GGA-PBEsol predicts that Sn<sub>5</sub>Si<sub>6</sub> [#15] (under 2 GPa) has a volume per atom of 20.7 Å³ per atom.
GGA-PBEsol predicts that ZnGaAlO4 [R3m] (+3.38% shear strain between [11-20] and [1-100]) has an electron effective mass m* of 0.26 m_0.